Relaxed structures from a DFT study of a free-standing (112) film of 8 cation layers cut from tetragonal (P42/nmc) Hf0.5Zr0.5O2; indexed on a 3.6 × 3.6 × 5.2 Å cell, Hf and Zr in alternate planes, with 3 HF taken up on each face per 37 Å² cell

They can include metastable forms, forms that only their symmetry keeps from distorting, and reference structures, such as a clean host or a free molecule. Many lattices were held, and may come from another functional. Learned potentials proposed many of the starting structures, and made any amorphous part.

A film (6 F, 6 H, 8 Hf, 32 O and 8 Zr atoms), relaxed in r2SCAN+rVV10:
60
Lattice="5.0625 0 0 0 7.2434 0 0 0 31.5" pbc="T T F"
H 1.477 4.25 7.005
O 2.286 4.545 7.434
H 2.327 5.543 7.361
F 2.437 7.11 7.536
H 0.525 2.181 8.657
O 1.492 2.229 8.72
F 4.453 4.678 9.038
F 4.622 7.085 9.05
Zr 2.61 0.496 9.433
Hf 2.564 3.885 9.539
O 3.794 2.227 9.661
O 1.908 5.824 9.812
Zr 0.066 5.826 10.817
O 1.171 3.676 11.014
O 1.228 0.729 11.127
O 3.746 0.135 11.322
Hf 4.807 2.182 11.436
O 3.702 4.249 11.389
O 0.915 5.761 12.658
O 3.385 2.128 12.878
Hf 2.26 0.363 12.979
Zr 2.277 4.101 13.016
O 0.898 2.393 13.212
O 3.284 5.934 13.466
O 0.977 0.249 14.612
O 3.509 3.863 14.73
Zr 4.763 2.272 14.891
O 1.013 4.308 14.935
Hf 4.752 5.892 14.879
O 3.533 0.629 15.018
O 1.001 2.137 16.478
Zr 2.233 0.494 16.605
Hf 2.221 4.118 16.615
O 3.546 5.7 16.561
O 0.979 6.147 16.764
O 3.509 2.518 16.884
O 0.757 4.077 18.031
O 3.432 0.372 18.283
Hf 4.794 2.404 18.516
Zr 4.811 5.908 18.481
O 0.857 0.639 18.617
O 3.451 4.249 18.839
Hf 2.28 0.586 20.059
O 1.173 5.762 20.107
O 1.218 2.632 20.173
O 3.762 2.037 20.368
O 3.705 6.334 20.481
Zr 2.6 4.185 20.679
O 4.442 4.187 21.684
O 1.265 0.54 21.834
Hf 0.035 6.125 21.958
Zr 0.082 2.27 22.061
F 2.093 2.927 22.446
F 1.925 5.334 22.457
O 4.026 0.537 22.775
H 3.059 0.586 22.839
F 4.969 2.9 23.958
H 4.861 4.466 24.135
O 4.822 5.464 24.063
H 4.015 5.761 24.495

A film (6 F, 6 H, 8 Hf, 32 O and 8 Zr atoms), relaxed in r2SCAN+rVV10:
60
Lattice="5.0625 0 0 0 7.2434 0 0 0 31.4" pbc="T T F"
H 3.236 3.797 6.983
H 2.435 2.476 7.316
O 2.426 3.472 7.39
F 2.44 0.879 7.492
H 4.272 5.748 8.616
O 3.307 5.729 8.714
F 0.262 3.4 8.987
F 0.235 1.012 9.055
Zr 2.22 0.277 9.389
Hf 2.171 4.112 9.517
O 1 5.836 9.618
O 2.895 2.222 9.758
Hf 4.71 2.173 10.789
O 3.569 0.086 10.979
O 3.547 4.339 11.1
O 1.022 3.725 11.286
O 1.061 0.676 11.362
Zr 5.009 5.857 11.381
O 3.882 2.111 12.64
O 1.389 5.787 12.8
Hf 2.477 0.481 12.965
Zr 2.498 4.003 12.97
O 3.864 6.042 13.187
O 1.52 2.304 13.45
O 3.789 3.903 14.597
O 1.223 0.233 14.665
Zr 5.048 2.252 14.806
O 3.724 0.664 14.9
O 1.241 4.293 14.943
Hf 5.037 5.901 14.865
O 1.19 2.113 16.506
Hf 2.506 4.121 16.54
O 3.773 5.726 16.462
Zr 2.517 0.526 16.599
O 3.751 2.543 16.741
O 1.259 6.118 16.807
O 4.053 0.472 17.954
O 1.333 3.979 18.217
Hf 5.008 2.295 18.439
Zr 5.029 6.016 18.435
O 3.921 4.232 18.605
O 1.353 0.665 18.764
O 3.592 2.099 20.043
Zr 2.478 4.16 20.023
O 3.554 6.293 20.117
O 1.017 5.681 20.305
O 1.038 2.689 20.423
Hf 2.179 0.602 20.615
O 0.364 0.553 21.646
O 3.532 4.183 21.786
Hf 4.703 5.907 21.888
Zr 4.749 2.497 22.013
F 2.763 1.765 22.349
F 2.795 6.62 22.416
O 0.777 4.288 22.689
H 1.742 4.268 22.787
F 4.966 1.895 23.911
O 4.959 6.545 24.014
H 4.965 0.297 24.088
H 0.71 6.224 24.417

A film (6 F, 6 H, 8 Hf, 32 O and 8 Zr atoms), relaxed in r2SCAN+rVV10:
60
Lattice="5.0625 0 0 0 7.2434 0 0 0 31.9" pbc="T T F"
H 1.784 3.711 6.987
H 2.443 2.415 7.596
O 2.427 3.415 7.639
F 2.442 0.843 7.728
H 4.242 5.714 8.774
O 3.298 5.734 8.982
F 0.255 1.024 9.298
F 0.253 3.421 9.251
Zr 2.229 0.275 9.645
Hf 2.182 4.104 9.765
O 1.013 5.836 9.871
O 2.919 2.224 9.972
Hf 4.72 2.178 11.036
O 3.583 0.098 11.229
O 3.563 4.329 11.351
O 1.045 3.717 11.532
O 1.077 0.685 11.605
Zr 5.011 5.859 11.618
O 3.889 2.114 12.887
O 1.389 5.789 13.038
Hf 2.484 0.484 13.213
Zr 2.505 4.008 13.219
O 3.865 6.043 13.433
O 1.529 2.307 13.703
O 3.8 3.907 14.844
O 1.234 0.232 14.912
O 3.735 0.665 15.149
Zr 5.054 2.256 15.055
Hf 5.041 5.904 15.108
O 1.252 4.301 15.188
O 3.786 5.724 16.712
Zr 2.525 0.528 16.847
O 1.202 2.119 16.751
Hf 2.51 4.124 16.789
O 3.763 2.551 16.989
O 1.273 6.119 17.055
O 4.065 0.475 18.195
O 1.338 3.984 18.467
Hf 5.018 2.298 18.686
Zr 5.04 6.017 18.681
O 3.927 4.235 18.864
O 1.363 0.668 19.011
O 3.612 2.095 20.295
Zr 2.483 4.165 20.281
O 3.581 6.308 20.367
O 1.037 5.697 20.549
O 1.055 2.682 20.669
Hf 2.192 0.601 20.863
O 0.392 0.556 21.928
O 3.549 4.188 22.029
Hf 4.718 5.919 22.135
Zr 4.763 2.504 22.253
F 2.789 1.755 22.601
F 2.789 6.602 22.648
O 0.773 4.289 22.915
H 1.717 4.309 23.122
F 4.975 1.939 24.17
H 4.977 0.366 24.302
O 4.963 6.61 24.261
H 4.321 6.314 24.913

A film (6 F, 6 H, 8 Hf, 32 O and 8 Zr atoms), relaxed in r2SCAN+rVV10:
60
Lattice="5.0625 0 0 0 7.2434 0 0 0 30.9" pbc="T T F"
H 1.461 6.135 7.014
F 2.075 4.381 7.318
H 0.211 7.046 7.342
O 1.202 7.038 7.281
F 3.745 0.006 7.425
H 0.612 2.239 7.92
O 1.184 2.169 8.694
F 4.405 4.869 8.802
Zr 2.551 0.427 8.962
O 3.658 2.237 9.127
Hf 2.538 3.92 9.162
O 1.893 5.84 9.667
O 4.333 0.066 10.105
Hf 5.013 2.053 10.644
O 1.276 3.68 10.841
Zr 0.063 5.604 10.763
O 1.731 0.939 10.945
O 3.826 3.961 11.017
O 4.258 1.574 12.44
O 1.265 5.854 12.427
O 3.796 6.056 12.603
Zr 2.53 4.165 12.662
Hf 2.502 0.461 12.771
O 1.754 2.384 13.27
O 4.262 3.889 13.857
Hf 5.036 5.843 14.286
Zr 0.004 2.115 14.448
O 1.248 0.233 14.463
O 1.714 4.686 14.616
O 3.778 0.459 14.665
O 1.282 2.312 16.104
O 4.264 5.422 16.099
Zr 2.518 0.684 16.326
O 3.826 2.57 16.332
Hf 2.553 4.212 16.385
O 1.734 6.131 16.85
O 4.1 0.44 17.624
O 1.284 3.978 17.976
Zr 0.066 5.988 18.049
Hf 5.008 2.369 18.12
O 1.402 0.885 18.343
O 3.829 4.341 18.322
O 3.673 2.154 19.695
Zr 2.5 4.256 19.864
O 1.042 5.748 19.932
O 3.54 6.372 20.114
Hf 2.232 0.703 20.173
O 1.125 2.722 20.15
O 0.553 0.542 21.348
O 3.757 4.168 21.451
Zr 4.884 2.469 21.731
Hf 4.842 5.926 21.706
O 2.988 1.544 22.02
F 1.056 4.332 22.193
H 2.885 1.014 22.819
F 3.333 6.394 22.954
F 0.217 2.006 23.609
H 1.737 6.305 23.625
O 0.768 6.438 23.674
H 0.616 0.135 23.886

A film (6 F, 6 H, 8 Hf, 32 O and 8 Zr atoms), relaxed in r2SCAN+rVV10:
60
Lattice="5.0625 0 0 0 7.2434 0 0 0 31.5" pbc="T T F"
H 1.649 0.11 6.976
H 2.45 6.041 7.338
O 2.462 7.039 7.387
F 2.444 4.46 7.547
H 0.655 2.161 8.637
O 1.621 2.128 8.721
F 4.684 7.037 9.006
F 4.627 4.633 9.057
Hf 2.697 3.872 9.433
Zr 2.736 0.484 9.525
O 3.924 2.212 9.657
O 2.041 5.817 9.8
Zr 0.201 5.782 10.811
O 1.319 3.666 10.977
O 1.363 0.726 11.144
O 3.884 0.122 11.321
Hf 4.949 2.205 11.425
O 3.849 4.24 11.389
O 1.069 5.745 12.64
O 3.53 2.119 12.872
Hf 2.399 0.358 13.002
Zr 2.421 4.1 12.985
O 1.037 2.411 13.207
O 3.427 5.932 13.466
O 1.081 0.251 14.597
O 3.622 3.855 14.73
Zr 4.889 2.274 14.874
O 1.126 4.308 14.938
Hf 4.874 5.889 14.896
O 3.634 0.643 15.017
O 1.103 2.13 16.48
Zr 2.358 0.499 16.624
Hf 2.344 4.127 16.6
O 3.659 5.706 16.559
O 1.092 6.16 16.765
O 3.614 2.521 16.901
O 0.9 4.084 18.032
O 3.571 0.36 18.289
Hf 4.932 2.415 18.494
Zr 4.954 5.915 18.512
O 1.002 0.653 18.624
O 3.604 4.27 18.858
Hf 2.421 0.567 20.071
O 1.32 5.776 20.107
O 1.355 2.65 20.176
O 3.896 2.046 20.353
O 3.853 6.349 20.521
Zr 2.735 4.232 20.686
O 4.574 4.198 21.697
O 1.395 0.559 21.839
Zr 0.208 2.287 21.972
Hf 0.167 6.143 22.064
F 2.096 5.38 22.439
F 2.157 2.976 22.491
O 4.155 0.645 22.776
H 3.189 0.614 22.86
F 4.977 5.556 23.951
O 5 2.977 24.111
H 4.987 3.975 24.159
H 4.189 2.662 24.524

A film (6 F, 6 H, 8 Hf, 32 O and 8 Zr atoms), relaxed in r2SCAN+rVV10:
60
Lattice="5.0625 0 0 0 7.2434 0 0 0 31.1" pbc="T T F"
H 1.466 6.159 7
O 1.212 7.069 7.249
F 2.05 4.405 7.312
H 0.222 7.077 7.32
F 3.759 0.065 7.459
H 0.583 2.262 7.912
O 1.148 2.192 8.692
F 4.357 4.93 8.825
Zr 2.519 0.462 8.965
O 3.616 2.278 9.158
Hf 2.506 3.97 9.166
O 1.827 5.879 9.645
O 4.228 0.099 10.198
Hf 4.977 2.101 10.656
O 1.246 3.708 10.827
Zr 0.053 5.654 10.812
O 1.641 0.927 10.936
O 3.795 4.037 11.037
O 4.177 1.705 12.453
O 1.284 5.828 12.452
Hf 2.5 0.471 12.721
Zr 2.512 4.172 12.684
O 3.822 6.094 12.712
O 1.681 2.39 13.208
O 4.109 3.949 14.005
O 1.222 0.257 14.337
Zr 5.055 2.207 14.438
Hf 5.005 5.859 14.469
O 1.492 4.479 14.644
O 3.779 0.548 14.683
Zr 2.416 0.552 16.207
O 1.184 2.182 16.19
O 3.81 5.632 16.167
O 3.719 2.578 16.366
Hf 2.361 4.159 16.441
O 1.239 6.168 16.517
O 0.818 4.105 17.735
O 3.544 0.444 17.909
Hf 4.89 2.394 18.124
Zr 4.936 5.951 18.101
O 0.931 0.646 18.306
O 3.482 4.244 18.429
Hf 2.379 0.598 19.705
O 1.319 2.637 19.806
O 1.291 5.78 19.757
O 3.86 2.061 19.997
O 3.819 6.342 20.087
Zr 2.695 4.195 20.315
O 4.542 4.203 21.301
O 1.371 0.555 21.481
Hf 0.138 6.137 21.582
Zr 0.177 2.281 21.681
F 2.188 2.948 22.076
F 2.026 5.348 22.099
O 4.119 0.547 22.386
H 3.152 0.595 22.465
F 5.053 2.912 23.578
O 4.901 5.474 23.684
H 4.943 4.475 23.755
H 4.082 5.763 24.1
